DFT results

Ca3AsP2 (P-62m) was studied in HSE, where its calculated band gap E<sub>g</sub> equals 0.90 eV. Ca<sub>3</sub>MgTe<sub>4</sub> (Cmmm, no. 65) was studied in r2SCAN+rVV10, where its enthalpy of formation equals -1.67 eV atom⁻¹.